Q: What does r2SCAN+U give for MnHP2O7 (P21/c)?
A: The largest local spin moment inside an integration sphere is 3.32 μ_B and the relative energy of the lowest-lying non-altermagnetic spin structure (lowest altermagnet taken as zero) is -2.8 meV per magnetic atom.

Q: What does DFT-r2SCAN give for Fe₆TiP₄ (P6̄m2)?
A: The largest local spin moment inside an integration sphere is 2.12 μ_B.